First-principles data

Within RPBE on r2SCAN geometries, Re at an Cu site in a-Cu50Zr50 (mean over sites) (remark: the same calculation in r2SCAN missed its lab check; a learned potential made the glass; some hops end in hardly any well; only 1 site gave a value; sites were chosen for an easy hop of the host's atom) is found to have a relative activation energy for vacancy hopping vs Cu (barrier difference less binding) of -0.05 eV.